DFT results

At the optB88-vdW level, ordered WS$_{1.5}$Se$_{0.5}$ (C2/m) shows a computed lowest direct band-gap energy E$_{dir}$ of 1.551 eV.